Computed values

At the LAK on r²SCAN geometries level, an H atom (of a hydroxyl; nearest O at 0.988 and 1.76 Å; its O has Zn at 2.04 Å (which has 5 O), Zn at 2.10 Å (4 O), Zn at 2.15 Å (4 O), In at 2.63 Å (4 O)) at interstitial H (charge -1; as a hydroxyl; nearest metals Zn at 2.3 Å, Zn at 2.4 Å, Zn at 2.5 Å, Zn at 2.5 Å and Zn at 2.5 Å) in amorphous indium zinc oxide with an atomic In:Zn ratio of 1:3 (remark: such values missed their lab check, which had only other elements; a learned potential made the glass; it may ionize in a larger cell; metals trap two of the electrons, and in HSE06 such forms are almost never as stable as charge +1) shows a ²H quadrupole coupling constant C_Q of 0.231 MHz and an EFG asymmetry parameter η of 0.04.
At the HSE level, a Si dangling bond (backed by two O and one Si) with added Cl near the interface of SiO2 on Si(001) (model 2) (0.9 Å into the amorphous SiO2 from interface 1) (remark: one site in one model; a nearby site is lower; a lower state of another sort isn't counted; the site was built around H, so may be tight; a lower structure may be missing; not checked against measurements) shows a dissociation energy for release of a free Cl atom, defect charge q = 0 in both initial and final states of 4.28 eV.
At the HSE level, Li_{Zn}–F_{O} in monoclinic GaInO4Zn (space group P2/m) (with its cations ordered, on the O site with 3 In + 1 Zn neighbours at a mean 2.12 Å, net spin 2 μB at charge +2 and 1 μB at charge +1) (remark: one charge would lose its carrier to a band; from an extrapolated curve; such barriers missed their lab check, and real ones can be far lower) shows a height of the crossing point above the initial-state minimum in the configuration coordinate diagram, electron capture at q = +2 of 0.73 eV, a nonradiative electron capture barrier in the Marcus approximation, charge state +2 before capture of 1.02 eV, a classical hole capture barrier at charge +1 from the configuration coordinate diagram of 0.30 eV and a Marcus activation energy for hole capture by the defect in charge state +1 of 0.30 eV.
At the HSE level, Si on C's site near the interface of SiO2 on 4H-SiC(11-20) (6.8 Å into the 4H-SiC from interface 1, at a site bonded to 4 Si) (remark: one site in one model; this method missed its lab check) shows a thermodynamic transition level ε(+1/0) relative to the 4H-SiC valence band maximum of 0.27 eV, an E_CBM − ε(+1/0) in 4H-SiC of 2.87 eV, an ε(+1/0) − E_VBM, a-SiO2 of 2.65 eV and an EC − Et (+1/0, a-SiO2) of 4.83 eV.
At the r²SCAN molecular dynamics level, one impact of a neutral 50 eV Ar atom on fluorinated monoclinic HfO2(-111), with 18.3 F per nm², after adding 6.1 HF per nm² (incident along the normal, on a line that passes 1.12 Å from H 2.2 Å below the top and 0.58 Å from O 2.9 Å below the top, slab at 0 K, depths below the host's highest atom, negative above it) (remark: the total energy wasn't well conserved; one trajectory, not a mean) shows an Ek(slab) after 0.8 fs of 0.00 eV, an Ek(slab) after 5 fs of 0.00 eV, an Ek(slab) after 9.2 fs of 0.00 eV, an Ek(slab) after 13.4 fs of 0.00 eV, an Ek(slab) after 17.6 fs of 0.01 eV and an Ek(slab) after 21.8 fs of 0.01 eV.
At the r²SCAN with semicore states level, the 12 Ga atoms in amorphous gallium zinc oxide with an atomic Ga:Zn ratio of 1:5 (defect-free, quenched sample 3) (remark: such values missed their lab check; a learned potential made the glass) shows a site-averaged absolute value of C_Q for ⁷¹Ga (all Ga sites) of 15.6 MHz and an average absolute ⁷¹Ga NQCC (C_Q) across the 11 sites bonded to 4 O atoms of 16.2 MHz.
According to r²SCAN+rVV10 with HSE06 band edges, interstitial Pt in In4AsP3 (space group P-43m) (an ordered alloy, in the growth that favours it most, with chemical potentials relative to the elements of -1.37 eV for Pt) (remark: a lower state may be missing; not checked against measurements) has a defect formation energy at the valence band maximum (q = +2) of 2.43 eV, a defect formation energy at the valence band maximum (q = +1) of 2.41 eV, a defect formation energy at the valence band maximum (q = 0) of 2.76 eV, a defect formation energy at the valence band maximum (q = -1) of 4.90 eV and a defect formation energy at mid-gap of 2.76 eV.
According to r²SCAN molecular dynamics, one impact of a neutral 15 eV Ar atom on amorphous SiO2 with 4.1 Si-CH3 per nm² (incident along the normal, aimed at a point 0.1 Å from the highest Si atom, on a line that passes 1.28 Å from H 1.7 Å above the top and 1.40 Å from C 0.8 Å above the top, slab at 0 K, depths below the host's highest atom, negative above it) (remark: one trajectory, not a mean; a learned potential made the glass) has a nearest-neighbor distance of the projectile at t = 1.3 fs of 3.00 angstrom, a nearest-neighbor distance of the projectile at t = 8.8 fs of 2.45 angstrom, a nearest-neighbor distance of the projectile at t = 16.3 fs of 2.02 angstrom, a nearest-neighbor distance of the projectile at t = 23.8 fs of 1.98 angstrom, a nearest-neighbor distance of the projectile at t = 32.8 fs of 2.12 angstrom and a nearest-neighbor distance of the projectile at t = 44.8 fs of 1.80 angstrom.